First-principles data

Crystal	Symmetry	Case	Functional	Remark	Result	measured
Ga4InP5	I-4m2	-	HSE06 hybrid DFT	without LO-TO splitting	highest optical phonon frequency at Γ 386 cm⁻¹	-
yellow mercuric iodide	Cmc21	at 2 GPa	HSE06+D3	-	calculated Eg^dir 2.623 eV	HgI2 (tetragonal (red), P42/nmc) at ambient pressure: band gap 2.1 eV (single crystal)
GeO4Si	Cc	-0.8% biaxial strain parallel to (001)	rigid-ion Morse (force field)	doubtful	V/N 18.7 A^3/atom	-
FePtF6	R-3	on the lattice of CuPtF6	r²SCAN+rVV10	-	DOS within ~0.2 eV of EF 0.301 states/eV per atom; spin polarisation in the vicinity of the Fermi level -100 %; largest local magnetic moment (spin contribution) 3.923 μ_B	-
BeHSbSr	P3m1	-	AFQMC	-	cohesive energy Ec 3.324 eV/atom	-
ScNbO4 (scandium niobate)	I41/a	-	DFT (PBEsol)	-	V/N 10.7 A^3/atom	-
La2MgO6Si	R-3	-	LAK	-	calculated Eg^dir 4.736 eV	-
AlAs3GaIn2Sb	Cm	-	r2SCAN meta-GGA	-	electron band mass 0.05 m_0	-
Hg5Se2Te3	R3m	-0.75% [1-100] uniaxial strain	DFT (PBEsol)	-	V/N 32.1 A^3/atom	-
galena (PbS)	Fm-3m	+2% biaxial strain in the (111) plane, other dimensions held	r²SCAN0	-	calculated Eg^dir 1.779 eV; energy relative to the unstrained structure 7.814 meV/atom; average in-plane stress (tensile positive) 2.518 GPa	unstrained PbS (rocksalt, Fm-3m): smallest direct gap 0.41 eV (300 K, direct)
Cd4SSeTe2	I-42m	-	MACE-MPA-0 (machine-learned potential)	-	V/N 32.1 A^3/atom	-
AuCuGe2Y2	P3m1	-	r2SCAN meta-GGA	-	DOS within ~0.2 eV of EF 0.254 states/eV per atom	-
HSeTl	P-1	-	rev-vdW-DF2	-	electron band mass 0.21 m_0	-
GaHf2Ni2Sb	I-42d	-	DFT (PBEsol)	-	V/N 17.4 A^3/atom	-
AlB2N3	P-4m2	+1.5% (001) biaxial strain, out-of-plane dimension fixed	PET-OMAD-S (machine-learned potential)	-	energy relative to the unstrained structure 6.901 meV/atom; average in-plane stress (tensile positive) 9.904 GPa	-
LiRuF6	P312	-	DFT-LDA	doubtful	electron band mass 5.08 m_0	-
CuIrTi	Cmcm	at the lattice parameters of TiCoCu	DFT (PBEsol)	without LO-TO splitting	highest optical phonon frequency at Γ 343 cm⁻¹	-
YGaAl2N4	Pmm2	-	GAM	-	hole eff. mass (directional harmonic avg.) 1.725 m_0; modulus of rigidity (Hill average) 70.52 GPa; modulus of elasticity (Hill average) 182.1 GPa; Poisson's ratio (Voigt–Reuss–Hill average) 0.291; longitudinal wave velocity of the polycrystalline aggregate 7.388 km/s	-
CuI5Na4	Immm	-	DFT (PBEsol)	doubtful	hole eff. mass (directional harmonic avg.) 1.420 m_0	-
BiCuGe	P3m1	-	HSE06 hybrid DFT	-	V/N 21.7 A^3/atom	-
TiNbWAl	P4mm	at 2.5 GPa	HSE06 hybrid DFT	-	softest optical mode frequency at q = 0 (negative if unstable) 149.3 cm⁻¹	-
AgAlMg	Cmcm	-	r²SCAN+D3(BJ)	-	DOS within ~0.2 eV of EF 0.272 states/eV per atom	-
Co2Ge2TaTi	P4mm	-	r2SCAN meta-GGA	-	DOS within ~0.2 eV of EF 0.500 states/eV per atom	-
HfIr2Cu	I4/mmm	on the lattice of TaIr2Cu	optB88-vdW	-	DOS within ~0.2 eV of EF 0.669 states/eV per atom; Fermi-surface average of vF 4.176 10⁵ m/s	-
RbSnAs	P3m1	-	r2SCAN meta-GGA	-	ρ_calc 4.556 g/cm³; average distance from each atom to its closest neighbor 2.969 angstrom; lattice constant a 4.179 angstrom; c-axis lattice parameter 6.728 angstrom; average distance from the Rb site to its 3 nearest neighbors 3.420 angstrom	-
CuMgPd2	P4/mmm	-	r2SCAN meta-GGA	-	in-plane ρ0 × λ (⊥ c) 14.56 10⁻¹⁶ Ω m²; c-axis resistivity–mean free path product 19.44 10⁻¹⁶ Ω m²	-
As2GaIn5P4	C2	-	DFT-LDA	-	calculated VBM–CBM gap 0.32 eV	-
Mg9InGa2	P4/mmm	-	HSE06 hybrid DFT	doubtful: it includes the strain energy of another functional's geometry	formation energy per atom -0.08 eV/atom	-
MgO4Pb3	P-43m	-	HSE06 hybrid DFT	-	calculated VBM–CBM gap 0.99 eV	-
NaAg4Cl5	I4/mmm	-0.75% uniaxial strain along [001]	r²SCAN+D4	-	V/N 21.1 A^3/atom	-
zinc-blende gallium nitride	-	-	RS-DDH	-	calculated Eg^dir 3.071 eV	band gap 3.3 eV (zincblende, 0 K, direct)
macedonite (lead titanate)	-	+1.5% [110] uniaxial strain	DFT (PBEsol)	-	energy relative to the unstrained structure 1.410 meV/atom; stress along the uniaxial loading direction (positive for tension) 2.413 GPa	-